Simulation summary

We ran PET-OMat-S+D3(BJ) (machine-learned potential) on GaN4Sc3 (I4/mmm, No. 139) and found that its volume is 11 Å³/atom. When AlGa2N4Sc (Cmmm, No. 65) is calculated with PET-MAD-S 1.6 (machine-learned potential), the shear modulus (Hill average) is 162.8 GPa, the Young's modulus (Hill average) is 399.5 GPa, the Poisson's ratio (Hill average) is 0.227, the longitudinal speed of sound in a polycrystal is 8.908 km/s, the transverse speed of sound in a polycrystal is 5.293 km/s and the elastic Debye temperature is 822.4 K.